Q: What does PBEsol+U give for Na4NpO5 [I4/m]?
A: The net magnetic moment is 0.10 μB per atom.

Task: estimate the HSE result for BaSrLa2CoTe2O12 [R3].
Answer: net magnetic moment 0.16 μB per atom

Q: What does DFT-LDA give for the (111) surface of Co3Ni [Pm-3m] (4.0 Å film) (remark: doubtful)?
A: The net magnetic moment is 1.41 μB per atom.

Task: estimate the vdW-DF-cx result for a (0001)-oriented Mn2Ga2Si surface [P-3m1] (10.0 Å film).
Answer: net magnetic moment 0.87 μB per atom

Q: What does mTASK give for TmVO4 [I41/amd]?
A: The net magnetic moment is 0.33 μB per atom.

Task: estimate the r²SCAN result for Ti2Pd2Sn [R-3m].
Answer: net magnetic moment 0.42 μB per atom

Q: What does DFT-LDA give for a (110)-oriented WMn2Al surface [Fm-3m] (4.1 Å film)?
A: The net magnetic moment is 0.69 μB per atom.

Task: estimate the r²SCAN result for a (110)-oriented HoOH surface [F-43m] (3.7 Å film).
Answer: net magnetic moment 1.33 μB per atom

Task: estimate the SOGGA result for Mg4HfZrFe2Rh8 [I4/mmm].
Answer: net magnetic moment 0.53 μB per atom

Task: estimate the HSE result for Co3Tl2O8 [C2/m].
Answer: net magnetic moment 0.08 μB per atom

Q: What does r²SCAN give for HoAgTe2 [P-42_1m]?
A: The net magnetic moment is 0.97 μB per atom.

Q: What does GGA-PBEsol give for a (100)-oriented PrMnGe surface [P4/nmm] (4.0 Å film)?
A: The net magnetic moment is 1.83 μB per atom.